Au2KPO4 (space group I-42m)
functional: MVS
remark: doubtful: so small a gap may close between the k-points
median energy of the optical transitions: 8.344 eV

Au4Pd3Hf2 (space group C2/m)
functional: r2SCAN
shortest distance from Pd to its first shell of neighbours: 2.747 Å
longest distance from Pd to its first shell of neighbours: 2.998 Å